DFT results

ordered PdNiSi₀.₅Ge₁.₅ (Pm), +1.2% biaxial strain in the (001) plane | PBEsol | DOS near EF (about ±0.2 eV): 0.293 states/eV per atom | strain energy Es: 2.482 meV per atom | direction-averaged in-plane stress σip (positive for tension): 2.162 GPa